Compound & System & Functional & Remark & Activation energy in the easiest direction minus the bulk's [eV] & Activation energy in the easiest direction minus the bulk's, plus the segregation energy [eV] \\
\hline
Si interface diffusion at the Mo(110) ∥ TaN(0001) CSL interface (WC-type TaN, Ta termination) & coincidence-site match of 15:14 surface cells, θ = 0.4°, TaN strain 1.4%, -0.7% & DFT (PBEsol) & the same calculation in r2SCAN missed its lab check; an idealized interface; may depend on the cell's width & -0.08 & -0.43 \\
ruthenium diffusion along the coincidence-site-lattice interface between copper (111) and titanium-terminated TiN(111) & coincidence-site match of 4:3 surface cells, θ = 30°, TiN strain -2.4%, -2.4% & r2SCAN meta-GGA & this method missed its lab check; an idealized interface; may depend on the cell's width & -0.68 & -1.69 \\